Calculated properties

PBEsol run on As1 N2 Se1 Y4 (P2/m, no. 10) finished: atomic volume = 18.4 Å³/atom
optPBE-vdW run on TiBi2AlO6 (R3) finished: enthalpy of formation = -2.26 eV per atom
MS-B86bl run on Mn7Ru (I4/mmm) finished: magnetic moment = 0.21 μB/atom
TM run on Ge6 Se3 Sn1 Te4 (R3m, no. 160) (remark: doubtful: it includes the strain energy of another functional's geometry) finished: enthalpy of formation = -0.14 eV per atom
PBEsol run on Sr2SiCN4 (C2/m), -0.8% biaxial strain in the (001) plane finished: hole effective mass (harmonic mean over directions) = 1.185 mₑ, E(ε) − E(0) = 0.602 meV/atom, average in-plane stress (tensile positive) = -0.637 GPa
r2SCAN run on Ni4 Re1 (I4/m, no. 87) finished: mean density of states in a window of roughly ±0.2 eV centred on EF = 0.643 states/eV per atom
HSE06 run on Mn3CoFe6Ni6 (I4mm) finished: calculated bandgap energy = 0.00 eV
r2SCAN run on Cu3 Ni2 Y3 (P6̄2m, no. 189) finished: mean density of states in a window of roughly ±0.2 eV centred on EF = 0.585 states/eV per atom